LDA predicts that the In(W) defect (6-fold site) in a sheet of STeW (site fraction 1/12) (remark: doubtful) has a net spin moment of the cell of 0.220 μB and a largest spin moment on one atom of 0.044 μB.

r2SCAN predicts that V5Ga2C3 (space group R-3m) has a density of states within about 0.4 eV of the Fermi level of 0.534 states/eV per atom.

HSE06 predicts that the Ga(Zn) defect (site 2 of 8) in S3Se4TeZn8 (space group P3m1) (site fraction 1/24) has a computed widest gap near the Fermi level of 0.687 eV and a computed gap between filled and empty levels of 0.000 eV.

MS-B86bl predicts that ClNb2S6Se5Sn4 (space group P3m1) (far configuration) (remark: doubtful: it includes the strain energy of another functional's geometry) has an interaction energy of the pair (negative for attraction) of 0.420 eV.

PBEsol gives the Ta(V) defect (site 2 of 2) in B6NbV4 (space group Cmmm) (site fraction 1/16) a lattice constant a of 3.007 Å, a lattice constant b of 21.39 Å, a lattice constant c of 3.102 Å, a mean distance from the doped site to its 7 nearest neighbours of 2.318 Å and a change in volume per atom of 1.229 %.

PBEsol+DMFT predicts that a (001) film of BiBrMnSe2 (roughly 13 Å in thickness, outermost Bi sites occupied by As) has a computed band gap of 0.00 eV.

PBEsol predicts that the Ir(Al)[0] defect (site 2 of 2) in Al4GaIr5 (space group P4/mmm) (40-site supercell) has a density of states within about 0.4 eV of the Fermi level of 0.429 states/eV per atom.

PBEsol gives the (11-20) surface plane of AlC2Hf4Se (space group P-6m2) (6.6 Å thick film) a density of states within about 0.2 eV of the Fermi level of 0.581 states/eV per atom.

PET-MAD-S 1.6 (machine-learned potential) gives the Al(Zr)[0] defect in Al3VZr2 (space group R-3m) (24-site supercell, all Δμ = 0 relative to the elemental phases) a formation energy of 0.82 eV.

r²SCAN+rVV10 predicts that Br6CsMnSc (space group P312) has a magnetic moment of 0.56 μB per atom.

HSE06 predicts that the W(Rh) defect in RhTi2 (space group I4/mmm) (site fraction 1/9) has a density of states within about 0.4 eV of the Fermi level of 0.560 states/eV per atom.

HSE06 gives the Va(Sc)[0] defect in Al4LaSc (space group C2/m) (36-site supercell, all Δμ = 0 relative to the elemental phases) (remark: doubtful: it includes the strain energy of another functional's geometry) a formation energy of 1.57 eV.

HSE06 predicts that the As(Se) defect (4-fold site) in HgSe3Sn2 (space group C2/c) (site fraction 1/12) has a computed widest gap near the Fermi level of 0.333 eV and a computed gap between filled and empty levels of 0.000 eV.

HSE06 gives TaCo2 (space group Fd-3m) (remark: doubtful) a net spin moment of the cell of 17.79 μB.

r2SCAN predicts that the (010) surface plane of Ag2Al (space group P21/m) (6.0 Å thick film) has a work function of 4.13 eV.

BEEF-vdW gives the (100) surface plane of CaO6SrTi2 (space group I-42m) (8.1 Å thick film) an electron affinity of 3.97 eV.